First-principles data

Pt7Ag2 (P-31m, trigonal), (0001) surface, 20.7 Å thick film / HSEsol / electronic DOS in a window of about ±0.2 eV centered on the Fermi energy 0.731 states/eV per atom
Ca2Au3Zn4Al (P-4m2, tetragonal), neutral Al_{Au} (8-fold site), 30 atoms per supercell, pure elements as reference / r2SCAN meta-GGA (remark: doubtful) / energy of formation 0.51 eV
Sr3AlO4H (I4/mcm, tetragonal), neutral V_{Al}, periodic cell with 36 atoms / r2SCAN+D4 / net spin magnetization integrated over the cell 3 Bohr magnetons / maximum atom-resolved spin moment 0.721 Bohr magnetons
ordered Rb0.8K0.2F (I4/m, tetragonal), (001) surface, 11.1 Å thick film / HSE06 hybrid DFT / CBM depth below vacuum 0.50 eV
δ-Ni5Ga3, Al_{Ga} (next to 4 Ga and 8 Ni), 1/12 substitution / BEEF-vdW / electronic DOS in a window of about ±0.4 eV centered on the Fermi energy 0.463 states/eV per atom
LuAu3 (Pmmn, orthorhombic) / r2SCAN meta-GGA / electronic DOS in a window of about ±0.2 eV centered on the Fermi energy 0.317 states/eV per atom
Ga2AlPSb2 (I-4m2, tetragonal), neutral Sb_{Ga}, 30 atoms per supercell, pure elements as reference / PET-OMat-S (machine-learned potential) / energy of formation 1.37 eV
ordered WTe0.25S1.75 (Pm, monoclinic) / r2SCAN+D3(BJ) / volumetric mass density 7.740 g/cm3 / nearest-neighbor distance averaged over all atoms 2.435 Å / unit-cell edge length a 5.806 Å / b-axis length 3.238 Å / unit-cell edge length c 12.43 Å / conventional-cell β 93.52 degrees
Ir4Co5 (I4/mmm, tetragonal), (110) surface, 11.0 Å thick film / r2SCAN meta-GGA / vacuum work function 4.78 eV
Ba2CN2I2 (C2/m), neutral I-on-C antisite, 28-atom cell / HSE06 hybrid DFT / computed largest gap near EF 1.665 eV / computed energy gap between occupied and unoccupied states 1.640 eV / net spin magnetization integrated over the cell 1 Bohr magnetons / maximum atom-resolved spin moment 0.327 Bohr magnetons
BaScIrO6 (P312, trigonal), neutral Sc_{i}, periodic cell with 27 atoms / r2SCAN meta-GGA / maximum change in position of a host atom 0.332 Å
V8N (P4_2/mnm, tetragonal), (100) surface, 12.9 Å thick film / HISS / vacuum work function 4.81 eV